First-principles data

DFT-r2SCAN gives near-interfacial V_O defect with one N atom added, a-Al2O3 on a-InGaZnO4 (distance from interface 1 into the amorphous InGaZnO4: 1.5 Å) (remark: one site in one model; a metastable level in HSE06; the glass itself may hold the carrier; the defect moves or rebonds away from this site; a nearby site is lower; a lower state of another sort isn't counted; includes a wider rearrangement of the stack; the same calculation in HSE06 missed its lab check) a thermodynamic transition level ε(+4/+3) relative to the valence band maximum of amorphous InGaZnO4 of 1.49 eV. HISS predicts that O_i point defect near the interface of a-SiO2 on a-InGaZnO4 (1.2 Å into the amorphous InGaZnO4 from interface 1, bonded to 1 In + 1 O at charge +2, bonded to 2 Ga + 1 In at charge -2) (remark: one site in one model; a metastable level in HSE06; the glass itself may hold the carrier; the defect moves or rebonds away from this site; the same calculation in HSE06 missed its lab check) has a thermodynamic transition level ε(0/-1) relative to the valence band maximum of amorphous InGaZnO4 of 2.90 eV. TASK gives substitutional Al on an Ga site near the amorphous HfO2/amorphous InGaZnO4 interface (distance from interface 1 into the amorphous InGaZnO4: 2.9 Å) (remark: one site in one model; the glass itself may hold the carrier; involves a charge at which the stack's own anions bond to each other; the same calculation in HSE06 missed its lab check) a thermodynamic transition level ε(+2/0) relative to the valence band maximum of amorphous InGaZnO4 of 0.10 eV.